transition-state theory on ωB97M-V//r2SCAN+rVV10 gives the etch step (*Si)SiF3 + HCl(g) → *SiH + SiClF3(g) (HCl breaking the last Si-Si back bond; once the site has reacted with 2 HF) on Si(111) with one H on each top Si atom (A = 1.15 nm² per surface cell) (remark: r2SCAN+rVV10 missed its lab check on barriers; a higher saddle may lie on the way; other bonds change too) a log10 of the pseudo-first-order rate constant in s⁻¹ per free site, from the gas at 1 Torr and 25 °C of -26.1, a log10 of the pseudo-first-order rate constant in s⁻¹ per free site, from the gas at 1 Torr and 250 °C of -13.5, a log10 of the pseudo-first-order rate constant in s⁻¹ per free site, from the gas at 1 Torr and 600 °C of -6.7, a common logarithm of the elementary-step rate constant in s⁻¹ at 25 °C, referenced to the adsorbed state of -19.9 and a common logarithm of the elementary-step rate constant in s⁻¹ at 250 °C, referenced to the adsorbed state of -6.1.